{"compound": "Pt8Cu2Al", "space_group": "C2/m", "method": "r2SCAN", "average interband ε₂ between 800 and 2500 nm": 68}
{"compound": "monoclinic LaRuGa2", "space_group": "P21/m", "method": "r2SCAN", "average interband ε₂ between 800 and 2500 nm": 33}
{"compound": "tetragonal LaCoZnGa2", "space_group": "P4/mmm", "method": "r2SCAN", "average interband ε₂ between 800 and 2500 nm": 29}
{"compound": "trigonal NiVTe", "space_group": "P-3m1", "method": "r2SCAN+rVV10", "average interband ε₂ between 800 and 2500 nm": 20}
{"compound": "orthorhombic Ir6Ga5Al", "space_group": "Immm", "method": "r2SCAN", "average interband ε₂ between 800 and 2500 nm": 24}
{"compound": "tetragonal ScCuAu", "space_group": "I4mm", "method": "r2SCAN", "average interband ε₂ between 800 and 2500 nm": 12}
{"compound": "tetragonal GdTcRhSi2", "space_group": "I-4m2", "method": "r2SCAN", "average interband ε₂ between 800 and 2500 nm": 21}
{"compound": "HfMoAl6", "space_group": "P4/mmm", "method": "r2SCAN", "average interband ε₂ between 800 and 2500 nm": 19}
{"compound": "rhombohedral La6CoRhIr2", "space_group": "R3", "method": "r2SCAN", "average interband ε₂ between 800 and 2500 nm": 32}
{"compound": "monoclinic AgMo6Se6", "space_group": "C2/m", "method": "r2SCAN+rVV10", "average interband ε₂ between 800 and 2500 nm": 2.3}
{"compound": "hexagonal Zr3IrAl3Si2", "space_group": "P-62m", "method": "r2SCAN", "average interband ε₂ between 800 and 2500 nm": 32}
{"compound": "orthorhombic BaCaAuSi3", "space_group": "Fmmm", "method": "r2SCAN", "average interband ε₂ between 800 and 2500 nm": 14}